crystal, symmetry, case, functional, remark, result
TiGaSi, "Cmcm, orthorhombic", -, LDA, -, magnetic moment per atom 0.00 μ_B/atom
V2O3(SeO4)2, C2/c, -, HSE06, -, calculated electronic band gap 3.73 eV
CsNbN2, "Fd-3m, cubic", -, r²SCAN+rVV10, -, incompressibility 106 GPa
rock-salt tantalum carbide, "Fm-3m, cubic", (100) surface plane, RPBE, -, E_ads of CO (RPBE) -0.586 eV
MgAs2, "I4122, tetragonal", Ge incorporated on the As sublattice, "r²SCAN, against HSE06's band edges", -, "donor ionisation energy (EC − ED) 1.11 eV; trap depth of the deepest defect level, relative to the nearest band edge 0.63 eV; acceptor energy level EA measured from the top of the valence band 0.63 eV; defect capture barrier Eb (classical) 0.19 eV; photon energy at the acceptor emission maximum 0.51 eV"
Fe7Ni3, "C2/m, monoclinic", C interstitial, r²SCAN, -, excess volume of the cell with one added C atom over the pristine cell 6.5 Å³; change in total magnetic moment of the cell on adding one C atom -2.38 Bohr magnetons
ScMoO4, "Pbcn, orthorhombic", -, PBE0, -, E_f -2.66 eV/atom
DyRhGa5, "P4/mmm, tetragonal", -, r²SCAN, -, E_f -0.63 eV/atom
orthorhombic strontium plumbate, "Pnma, orthorhombic", (001) surface plane, r²SCAN, -, adsorption energy of intact N2 (r²SCAN) -0.15 eV
Ca4In2O, "I41/amd, tetragonal", "neutral vacant Ca site, Ca-rich", r²SCAN+rVV10, -, energy of formation 0.78 eV
4H-SiC, P63mc, Ir on Si's site, "the study of a defect (r²SCAN, against HSE06's band edges)", -, "formation energy of the defect with the Fermi level at mid-gap, under growth conditions that favour it 4.81 eV; ΔHf of the defect at EF = E_VBM + Eg/2 on its energetically preferred site, in its most favorable growth limit 4.81 eV"
Mo2BeB, "Amm2, orthorhombic", -, r²SCAN, -, volume 10.8 A^3/atom
Y5SnTe5, "C2/m, monoclinic", compare: mixture, RPBE against the same mixture relaxed again, -, ΔE_RPBE vs. competing-phase mixture -8 meV atom⁻¹
Bi2OS2, "P4/nmm, tetragonal", -, r²SCAN+rVV10, -, calculated band gap of the free-standing monolayer 1.14 eV
MgTi3Co4, "R-3m, rhombohedral", (0001) surface plane, r²SCAN, "on the Co side of (0001), N next to Co and Ti, H to Co", r²SCAN barrier height ΔE‡ for dissociating adsorbed NH3 0.50 eV; NH3 dissociation TS energy (r2SCAN) -0.663 eV
La2MgPd2, "P4/mbm, tetragonal", -, r²SCAN, -, modulus of rigidity 23 GPa; tensile modulus 61 GPa
KHg(NO3)Cl2, "P63/mmc, hexagonal", (0001) surface plane, r²SCAN+rVV10, -, ionisation energy I at the semilocal level 6.80 eV; E_vac − E_CBM (semilocal DFT) 2.95 eV
NaSrAu2In2, "Pmn21, orthorhombic", -, r²SCAN, -, incompressibility 51 GPa
Y3S4, P63/m, -, r²SCAN, -, magnetic moment per atom 0.00 μ_B/atom
ordered Rb0.75Li0.25O2, "I4/mmm, tetragonal", -, HSE06, the magnetic order is undecided, magnetic moment per atom 0.33 μ_B/atom
tetragonal spinel manganese orthotitanate, -, "gap: HSE06, wavelength: 589, thickness: 500", r²SCAN+U, -, calculated EP at the smallest direct gap 0.05 eV
HT-clinoenstatite magnesium metasilicate, -, neutral vacant Si site, r²SCAN, -, ΔM_tot per vacancy 0.00 Bohr magnetons
Fe4Ga2O9, Cc, -, r²SCAN+U, -, modulus of rigidity 94 GPa; tensile modulus 247 GPa
ScV2O6, "P21/m, monoclinic", "(101) surface plane, on: cation", r²SCAN+U, -, energy of adsorption of CO at a metal or metalloid ion site -0.61 eV